First-principles data

Within RPBE//rev-vdW-DF2, SiH₃CH₃ adsorbed on the Si-terminated TaSi₂(10-12) surface pre-covered by 9.2 Cl nm⁻² (1.53 nm² surface supercell) (remark: the same calculation in rev-vdW-DF2 missed its lab check on clean surfaces; the surface itself rearranges; the layer has a lower arrangement that the search missed; may include a further rebuilding of the surface; the layer is metastable) is found to have an adsorption energy E_ads (negative = bound) of 0.13 eV.
MeOH adsorbed on fluorinated wurtzite ZnO(0001), with 5.6 bridging F per nm² (adsorbed without dissociation, 0.92/nm²) was studied in rev-vdW-DF2//r²SCAN+rVV10 (remark: not checked against measurements; the slab has an unscreened polarization field; a bond of the surface opens), where its adsorption energy (negative if bound) equals -1.13 eV.